Simulation summary

Co in Fd-3m / PW91 / magnetization M: 1.72 μB/atom; vs observed: Co (P63/mmc): saturation moment per atom 1.7 μB (bulk)
hexagonal manganese monosulfide in P63/mmc, No. 194, uniaxial [11-20] strain of -0.8% / SCAN / magnetization M: 0.00 μB/atom
tetragonal C2Cr3Fe3Ga2 in P-4m2, No. 115 / WC / magnetization M: 0.69 μB/atom
CdFeCr4S8 in F-43m / PBEsol (remark: not the ground state) / magnetization M: 1.13 μB/atom
monoclinic FeLi2MnO4 in P2, No. 3 / PBE / magnetization M: 0.00 μB/atom
orthorhombic cupric fluoride in Pbca, No. 61 / HSEsol / magnetization M: 0.00 μB/atom
monoclinic FeHgO10V3 in C2/m, No. 12 / PBE+U / magnetization M: 0.27 μB/atom
Ni3Pt in R-3m / LDA / magnetization M: 0.53 μB/atom; vs observed: Ni0.75Pt0.25 (alloy): saturation moment per atom 0.44 μB